DFT results

Zr₂PdAl (P4/mmm), tantalum substituting for zirconium, sublattice concentration 1/16 by hybrid DFT (HSE06) → ΔE_sub 0.63 eV
CdHfO3 (Pnma) by SevenNet-0 (machine-learned potential) → ΔE_f -2.56 eV/atom
Zr₂Ir₃In₂ (R-3m) by r2SCAN+D3(BJ)-ATM → average DOS within approximately ±0.4 eV of the Fermi level 0.306 states/eV per atom
Ga₂BiSbO₈ (Cmmm) by PBEsol+D3(BJ) → calculated E_g 0.00 eV
Ba₂IrPdIn₄(010) surface (Amm2), 4.5 Å thick film by hybrid DFT (HSE06) (remark: doubtful: it includes the strain energy of another functional's geometry) → surface energy σ 0.80 J/m^2
Ti₅Co₄Al(101) surface (P4/mmm), 8.5 Å thick film by DFT-PBEsol → average DOS within approximately ±0.2 eV of the Fermi level 1.021 states/eV per atom, spin polarization ratio near the Fermi energy 7.41 %, maximum local spin moment 0.756 μB
Pt₃CuNiAl₃ (I4mm) by DFT (r2SCAN) → average DOS within approximately ±0.4 eV of the Fermi level 0.421 states/eV per atom, excess enthalpy over a mechanical mixture of P4mm Pt₃Cu₂Al₃ and P4mm Pt₃Ni₂Al₃ 1.315 meV/atom
Pb₃S₂Se (C2/c) by PET-MAD-S 1.6 (machine-learned potential) → bulk modulus B_0 53 GPa
BeSnPAs (I2₁2₁2₁), bismuth substituting for tin, sublattice concentration 1/10 by hybrid DFT (HSE06) (remark: doubtful) → calculated widest gap in the density of states around E_F 0.426 eV
Cu₂HgSnS₂Te₂ (C2), magnesium substituting for copper, sublattice concentration 1/8 by DFT (LDA) → average DOS within approximately ±0.4 eV of the Fermi level 0.221 states/eV per atom
Tl₂ZrSe₃ (P2₁/m) by DFT (r2SCAN) → electron effective mass m* 0.82 m_e
La₃YSb₄ (Cmmm), lutetium substituting for yttrium, sublattice concentration 1/4 by hybrid DFT (HSE06) → average DOS within approximately ±0.4 eV of the Fermi level 0.091 states/eV per atom